Computed values

Within GGA-PBEsol, VAu5Ag2 (No. 139) (remark: without LO-TO splitting) is found to have a highest optical phonon frequency at Γ of 191 cm^-1.